formula; case; functional; shortest Mn-Ru distance from the solute [Å]; net Bader charge of the Mn solute [e]; magnetic moment of the Mn solute (Hirshfeld) [Bohr magnetons]; site volume of the Mn solute from Voronoi tessellation [Å3]
Mn at the (11-21)[1-100] symmetric tilt grain boundary in hcp Ru; most stable site, one solute atom per 0.84 nm²; DFT (r2SCAN); 2.52; 0.71; 3.21; 13.7